Calculated properties

compound	symmetry	theory	result
MnSc2VO6	P1	r2SCAN+U	hydrostatic pressure coefficient of the energy gap -18.4 meV/GPa; computed band-gap deformation potential dE_g/d ln V 3.12 eV; computed rate of change of the minimum vertical gap with the natural logarithm of volume 3.21 eV; fractional change in magnetic moment per fractional change in volume 0.13; incompressibility K 169 GPa
Sr2ZrO4	Pbam	r2SCAN	hydrostatic pressure coefficient of the energy gap 10.6 meV/GPa; computed band-gap deformation potential dE_g/d ln V -1.26 eV; computed rate of change of the minimum vertical gap with the natural logarithm of volume -1.26 eV; incompressibility K 119 GPa
CsGa2P5O16	Pc, no. 7	r2SCAN	hydrostatic pressure coefficient of the energy gap 93.0 meV/GPa; computed band-gap deformation potential dE_g/d ln V -5.58 eV; computed rate of change of the minimum vertical gap with the natural logarithm of volume -5.58 eV; incompressibility K 60.0 GPa
MgNi2F6 (magnesium nickel fluoride)	P-31m, no. 162	r2SCAN+U	hydrostatic pressure coefficient of the energy gap 7.1 meV/GPa; computed band-gap deformation potential dE_g/d ln V -0.76 eV; computed rate of change of the minimum vertical gap with the natural logarithm of volume -0.77 eV; fractional change in magnetic moment per fractional change in volume 0.00; incompressibility K 107 GPa